Computed values

Crystal & System & Functional & Remark & Result \\
\hline
Co(tmeda)Cl2 adsorbed on Si-terminated CoSi2(111) precovered with 8.1 Cl per nm² & 1.49 nm² cell, tmeda: tetramethylethylenediamine & RPBE//rev-vdW-DF2 & the same calculation in rev-vdW-DF2 missed its lab check on clean surfaces; the surface itself rearranges & ΔE$_{ads}$ (negative for stable adsorption) -0.13 eV \\
adsorbed SiH$_2$Cl$_2$ on Rh(100) & - & r²SCAN+rVV10//rev-vdW-DF2 & the same calculation in rev-vdW-DF2 missed its lab check; some starts fell apart, so it may be short-lived & ΔE$_{ads}$ (negative for stable adsorption) -0.87 eV; E$_{form}$ (ref. HCl(g), SiH$_4$(g), H$_2$(g)) -2.53 eV \\
CH3OH adsorbed on Ru(10-15) precovered with 1.2 dmpd per nm² & 1.69 nm² cell, dmpd: 2,4-dimethylpentadienyl & r²SCAN+rVV10//rev-vdW-DF2 & the same calculation in rev-vdW-DF2 missed its lab check on clean surfaces & ΔE$_{ads}$ (negative for stable adsorption) -1.11 eV \\
SiH2(NEt2)2 adsorbed on bare Pt(111) & coverage 0.60 per nm², intact & r²SCAN+rVV10 & this method missed its lab check; at best metastable, as a reacted form is lower in r2SCAN+rVV10 & binding energy to the surface (negative if bound) -1.69 eV \\
CH3CHCH2 adsorbed on Ir(100) & - & rev-vdW-DF2 & this method missed its lab check & ΔE$_{ads}$ (negative for stable adsorption) -1.69 eV; ΔE$_{form}$ (ref. CH$_4$(g) and H$_2$(g)) 1.15 eV \\
Ru(Me-amd)2(CO)2 adsorbed on Al-terminated RuAl(100) precovered with 13.6 H per nm² & 1.61 nm² cell, Me-amd: N,N'-dimethylacetamidinate & r²SCAN+rVV10//rev-vdW-DF2 & the same calculation in rev-vdW-DF2 missed its lab check on clean surfaces & ΔE$_{ads}$ (negative for stable adsorption) -3.74 eV; shift in adsorption energy vs. the clean surface (positive if weaker) -1.50 eV \\
adsorbed BCl$_3$ on Si(111):F with every surface Si site bearing one F & coverage 0.87 per nm², intact & r²SCAN+rVV10 & not checked against measurements; an idealized termination; at best metastable, as a reacted form is lower in r2SCAN+rVV10 & binding energy to the surface (negative if bound) -0.24 eV \\
N$_2$ on the bare MgO(100) surface & coverage 0.71 per nm², intact & rev-vdW-DF2//r²SCAN+rVV10 & - & binding energy to the surface (negative if bound) -0.15 eV \\
MeOH adsorbed on Ge(110), with one H on each top Ge atom & coverage 0.74 per nm², intact & rev-vdW-DF2//r²SCAN+rVV10 & not checked against measurements & binding energy to the surface (negative if bound) -0.20 eV \\
BF$_3$ adsorption on GaN(0001) covered by OH on 0.75 and H$_2$O on 0.25 of the top Ga atoms & coverage 0.95 per nm², intact & ωB97M-V//r²SCAN+rVV10 & not checked against measurements; the slab has an unscreened polarization field; the surface is metastable, as it has a lower form & binding energy to the surface (negative if bound) -1.34 eV \\
SiF$_4$ on an otherwise clean Al(111) surface & coverage 0.91 per nm², intact & vdW-DF2 & the same calculation in r2SCAN+rVV10 missed its lab check & binding energy to the surface (negative if bound) -0.22 eV \\
C$_2$H$_6$ adsorbed at aminated monoclinic HfO$_2$(001) (bridging NH$_2$: 3.8 nm⁻², bridging OH: 3.8 nm⁻²) & coverage 0.95 per nm², intact & RPBE-D3//r²SCAN+rVV10 & not checked against measurements; the surface is metastable, as it has a lower form & binding energy to the surface (negative if bound) -0.34 eV \\
(benzene)(1,3-cyclohexadiene)ruthenium adsorbed on bare Mo(110) & coverage 0.89 per nm², intact & rev-vdW-DF2 & the same calculation in r2SCAN+rVV10 missed its lab check; partly dissociated, with a bond stretched by over 18% & binding energy to the surface (negative if bound) -4.13 eV \\
N$_2$ on the clean wurtzite ZnO(10$\bar{1}$0) surface & coverage 0.75 per nm², intact & HSE06-D3//r²SCAN+rVV10 & - & binding energy to the surface (negative if bound) -0.27 eV \\
RuCp2 adsorbed on hydroxylated monoclinic ZrO2(-111), with 2.3 terminal OH, 2.3 bridging OH and 2.3 H2O per nm² & coverage 0.75 per nm², intact & ωB97M-V//r²SCAN+rVV10 & not checked against measurements & binding energy to the surface (negative if bound) -0.86 eV \\
acetylacetone (enol) adsorbed on bare anatase TiO2(001) & coverage 0.78 per nm², intact & r²SCAN+rVV10 & the real surface's reconstruction is left out; the surface is metastable, as it has a lower form; at best metastable, as a reacted form is lower in r2SCAN+rVV10; a bond of the surface opens & binding energy to the surface (negative if bound) -2.36 eV \\